Ge(100)-(2×1), with one H on each dimer atom, after replacing 6.3 H per nm² by F, removal of one surface atom as GeF2(g), 1.28 nm² cell by RPBE//r²SCAN+rVV10 (remark: not checked against measurements; an upper bound) -> removal energy of the most easily removed site found, with surface species providing any ligands 1.34 eV
diamond(100)-(2×1), with one H on each dimer atom, after adsorbing 2.0 O per nm², removal of one surface atom as CH(g), 1.01 nm² surface cell by HSE06//r²SCAN+rVV10 (remark: not checked against measurements; a rebuilt layer, which a real surface needn't reach; an upper bound) -> removal energy of the most easily removed site found, with surface species providing any ligands 8.52 eV
initially bare 4H-SiC(11-20), after adsorbing 1.9 F per nm², removal of one surface atom as SiF(g), 1.07 nm² cell by r²SCAN+rVV10 (remark: not checked against measurements; an upper bound) -> removal energy of the most easily removed site found, with surface species providing any ligands 6.27 eV
initially clean ZrN(100) after adsorption of 28.6 O atoms per nm², removal of one surface atom as NO(g), 0.84 nm² surface cell by RPBE//r²SCAN+rVV10 (remark: not checked against measurements; a rebuilt layer, which a real surface needn't reach; an upper bound; its electronic state is in doubt; the slab may be too thin) -> removal energy of the most easily removed site found, with surface species providing any ligands 4.89 eV
H adsorbed on clean cubic TaN(100), coverage 7.8 nm⁻², removal of one surface atom as TaH(g), 0.77 nm² surface cell by rev-vdW-DF2//r²SCAN+rVV10 (remark: not checked against measurements; a rebuilt layer, which a real surface needn't reach; an upper bound; r2SCAN+rVV10's magnetism here may be an artefact; the starting surface has a lower form) -> removal energy of the most easily removed site found, with surface species providing any ligands 8.88 eV
GaN(10-10), with one NH2 on each top Ga and one H on each top N, after replacing 6.1 NH2 per nm² by Br, removal of one surface atom as GaBr3(g), 0.99 nm² cell by RPBE//r²SCAN+rVV10 (remark: not checked against measurements; an upper bound) -> removal energy of the most easily removed site found, with surface species providing any ligands 2.37 eV
hydroxylated α-Al2O3(0001) with 15.3 bridging OH/nm², after adsorption of 2.9 HCl/nm², removal of one surface atom as AlCl3(g), 1.37 nm² surface cell by HSE06//r²SCAN+rVV10 (remark: not checked against measurements; an upper bound) -> removal energy of the most easily removed site found, with surface species providing any ligands 3.34 eV
initially bare Si(111), with adatoms and rest atoms (2×2), after adsorbing 3.9 Cl per nm², removal of one surface atom as SiCl(g), 1.53 nm² cell by rev-vdW-DF2//r²SCAN+rVV10 (remark: not checked against measurements; an upper bound) -> removal energy of the most easily removed site found, with surface species providing any ligands 4.36 eV
fluorinated monoclinic HfO2(001) with a bridging F coverage of 7.6 per nm², in which 5.7 O per nm² have been replaced by 2 F each, removal of one surface atom as HfF4(g), 1.05 nm² surface cell by RPBE//r²SCAN+rVV10 (remark: not checked against measurements; an upper bound; the starting surface has a lower form) -> removal energy of the most easily removed site found, with surface species providing any ligands 0.31 eV
bare Ru(10-10) following chlorine adsorption, 4.4 × 10¹⁴ cm⁻² Cl added, removal of one surface atom as Ru(g), 0.92 nm² surface cell by rev-vdW-DF2//r²SCAN+rVV10 (remark: not checked against measurements; an upper bound; its electronic state is in doubt; r2SCAN+rVV10's magnetism here may be an artefact) -> removal energy of the most easily removed site found, with surface species providing any ligands 8.26 eV
hexagonal La2O3(0001) + 5.8 HBr/nm² (adsorbed on the bare surface), removal of one surface atom as LaBr3(g), 1.20 nm² surface cell by RPBE//r²SCAN+rVV10 (remark: not checked against measurements; a rebuilt layer, which a real surface needn't reach; an upper bound) -> removal energy of the most easily removed site found, with surface species providing any ligands 2.45 eV
initially clean InP(110) after adsorption of 4.1 I atoms per nm², removal of one surface atom as InI(g), 1.47 nm² surface cell by rev-vdW-DF2//r²SCAN+rVV10 (remark: not checked against measurements; a rebuilt layer, which a real surface needn't reach; an upper bound) -> removal energy of the most easily removed site found, with surface species providing any ligands 2.52 eV